{"compound": "Si₃Ge:As (P-4m2, [As] = 7.5×10²⁰ cm⁻³, 2.08% of Si sites)", "system": "ordered alloy, periodic array of neutral dopants, site beside 2 Si and 2 Ge, at the undoped r2SCAN lattice, site symmetry mm2, no spin-orbit coupling", "method": "r2SCAN meta-GGA", "remark": "the same calculation in HSE06 missed its lab check; another form is close in energy, and other methods may prefer it", "theoretical change in the band gap on doping (between the host-like band edges) [eV]": 0.015}
{"compound": "β-Ga₂O₃:F (C2/m) with [F] = 1.6×10²¹ cm⁻³ (2.78% of the O sites)", "system": "neutral dopant in a periodic supercell, site coordinated by 3 Ga (1 tetrahedral), undoped r2SCAN lattice parameters, C_s site symmetry, without SOC", "method": "LAK on r²SCAN geometries", "remark": "the same calculation in HSE06 missed its lab check; another form is close in energy, and other methods may prefer it", "theoretical change in the band gap on doping (between the host-like band edges) [eV]": -0.092}
{"compound": "SiGe (F-43m) with B on 6.25% of the Si sites (1.5×10²¹ cm⁻³)", "system": "ordered alloy, periodic array of neutral dopants, at the undoped r2SCAN lattice, no spin-orbit coupling", "method": "LAK on r²SCAN geometries", "remark": "the same calculation in HSE06 missed its lab check", "theoretical change in the band gap on doping (between the host-like band edges) [eV]": -0.020}
{"compound": "Ge-doped 3C-SiC (F-43m) with 6.25% of the Si sites substituted (3.0×10²¹ cm⁻³)", "system": "neutral dopants in a periodic supercell, undoped r2SCAN lattice parameters, without SOC", "method": "LAK on r²SCAN geometries", "remark": "the same calculation in HSE06 missed its lab check", "theoretical change in the band gap on doping (between the host-like band edges) [eV]": 0.020}